Computed values

orthorhombic MgCdZn₂O₄ (Amm2) by MS2 → electron effective mass 0.18 m_e
monoclinic Mn₃Fe₄Co (C2/m) by PBE → density of states within about 0.2 eV of the Fermi level 0.973 states/eV per atom, spin polarisation near the Fermi level 49.54 %, largest spin moment on one atom 2.362 μB
orthorhombic K₂PtSeS (Pmmm) by LDA → lowest optical phonon at the zone centre (negative if imaginary) 37.55 cm⁻¹
monoclinic Ga₃AsP₂O₁₂ (C2), biaxial ε∥ = +0.8%, (100) plane by r²SCAN → lowest optical phonon at the zone centre (negative if imaginary) 48.85 cm⁻¹, mean electronic relative permittivity 2.691, long-wavelength refractive index (mean over directions) 1.641
tetragonal TaNbO₅ (I4mm) by PBE → formation energy -2.65 eV/atom
rhombohedral Ti₅Co₄Sb₄ (R3m) by PBE → formation energy -0.46 eV/atom
trigonal Al₃P₂As (P3m1) by LDA → density 2.884 g/cm³, mean distance to the nearest neighbour 2.370 Å, lattice constant a 3.896 Å, lattice constant c 9.545 Å, mean distance from the Al site to its 4 nearest neighbours 2.386 Å
rhombohedral Cd₂InGa₃O₈ (R-3m), +2.4% equibiaxial strain in (0001), other strain components zero by PBE → calculated smallest direct gap 1.329 eV
trigonal SnGe₂Te₃ (P-3m1) by PBE → formation energy -0.14 eV/atom
GaSBr (Pmmn) by SevenNet-0+D3(BJ) (machine-learned potential) → bulk modulus 26 GPa
beta1-Ni₃Si by PBEsol → Poisson's ratio (Hill average) 0.294, longitudinal speed of sound in a polycrystal 7.058 km/s, transverse speed of sound in a polycrystal 3.814 km/s, elastic Debye temperature 581.4 K
Ga5PAsSb3 (R3m) by PET-OMat-S (machine-learned potential) → volume 26.9 Å³/atom
rhombohedral InAl₃P₂As₂ (R3m), at a pressure of 1 GPa by PBEsol → hole mass (harmonic mean over directions) 0.270 m_e
hexagonal TiMoN₂ (P-6m2), uniaxially strained by -2.4% along [1-100] by PBE → mean transverse strain 0.666 %
orthorhombic W₂MoSi₆ (C222), under +4.5% shear between [001] and [010] by PBEsol → mean distance to the nearest neighbour 2.535 Å, shortest distance from Si to its first shell of neighbours 2.531 Å, longest distance from Si to its first shell of neighbours 2.681 Å
TlGaSeTe (C2), +2.25% shear strain between [100] and [010] by PBE → calculated smallest direct gap 0.515 eV
beta-LiGaO₂ by PW91 → calculated band gap 3.20 eV [expt.: band gap 5.6 eV (orthorhombic)]
tetragonal FePt₂Ni₅ (P4/mmm), biaxial ε∥ = +1.5%, (001) plane by PET-OMat-S (machine-learned potential) → volume 12.4 Å³/atom
CsRbPt3S4 (Cmmm) by PBEsol → electron effective mass 0.99 m_e
2H-WS2 (P63/mmc), -1.5% biaxial strain in the (0001) plane by optB88-vdW → lowest optical phonon at the zone centre (negative if imaginary) 32.37 cm⁻¹
spinel CdAl2O4 (Fd-3m) by SevenNet-l3i5 (machine-learned potential) → volume 10.9 Å³/atom
trigonal CaMg₂N₂ (P-3m1) by PBE → electron effective mass 0.21 m_e
LaTe₂I₂, two-dimensional (2D) nanosheet, lattice parameters set to HfTe₂I₂ values by r²SCAN → hole mass (harmonic mean over directions) 0.648 m_e
orthorhombic BaSrHfZrO₆ (Pmmm), ε = +1% along [001], all other strain components zero by PBEsol → calculated band gap 3.35 eV